Formula & Case & Theory & Remark & NQCC C_Q for ¹⁷O [MHz] & Asymmetry parameter of the nuclear quadrupole interaction \\
\hline
amorphous In-Zn oxide (In:Zn = 2:1) & O atom (bonded to 3 In and 1 Zn; 2.27 Å from the defect) at interstitial H (charge +1; as a hydroxyl; nearest metals Zn at 2.4 Å, In at 2.6 Å, Zn at 2.8 Å, In at 2.9 Å and In at 2.9 Å) & r2SCAN meta-GGA & such values missed their lab check; a learned potential made the glass & 2.13 & 0.52 \\